NbSi2 in P6222, Ga migration by the vacancy mechanism, on Si's site, paired with a vacancy of Si by r²SCAN → Q_B(Ga, TS) from Bader charge analysis -0.17 e, Ga magnetic moment at the saddle point 0 μB, saddle-point relaxation volume 2.7 Å³, shortest Ga-Si interatomic distance at the saddle point 2.59 angstrom, shortest Ga-Nb interatomic distance at the saddle point 2.65 angstrom
zinc-blende GaAs in F-43m, Te on As's site, charge +1 by r²SCAN → q_Bader(Ga) averaged over 4 atoms 2.7 Å from the defect center 0.65 e, q_Bader(As) averaged over 2 atoms 4.0 Å from the defect center -0.66 e, q_Bader(As) averaged over 9 atoms 4.1 Å from the defect center -0.66 e
CuAu-I ordered InGaAs2 in P-4m2, C on As's site next to Sn on In's site, In and Ga in alternate (001) planes (the real alloy is mostly random), charge 0, atom: Ga with 1 C at 2.07 Å and 3 As at 2.53 to 2.55 Å, 2.1 Å from the defect by r²SCAN → ground-state q_Bader(Ga) 0.82 e, change in Ga Bader charge relative to the perfect crystal 0.14 e
monoclinic gallium oxide, pair made of interstitial H and an In-for-Ga substitution (H_i–In_Ga), charge +1, on the Ga site with 6 O at 1.94 to 2.07 Å, atom: Ga with 4 O at 1.81 to 1.93 Å, 2.3 Å from the defect by r²SCAN → ground-state q_Bader(Ga) 1.91 e, change in Ga Bader charge relative to the perfect crystal 0.00 e